Simulation summary

Task: estimate the r2SCAN result for MgPd<sub>14</sub>Sb (P4/mmm).
Answer: DOS within ~0.4 eV of E<sub>F</sub> 1.087 states/eV per atom

Q: What does BEEF-vdW give for pyrite lithium superoxide?
A: The ΔE<sub>f</sub> is -0.92 eV/atom.